Task: estimate the DFT-HSE06 result for the La-H pair (La_Hf–Hᵢ) in baddeleyite-type hafnium oxide (charge -1, spin 1/2, about C1 symmetry, nucleus: Hf with 7 O at 2.04 to 2.24 Å, 5.64 Å from the atom with the most spin) (remark: hardly checked against measurements for such a metal; this charge is never the stable one; the orbital term is left out, and may be large; the isotropic part lacks core polarization).
Answer: A_iso(¹⁷⁷Hf) 14.0 MHz and dipolar ¹⁷⁷Hf hyperfine coupling constant T (A∥ = a_iso + 2T) -0.38 MHz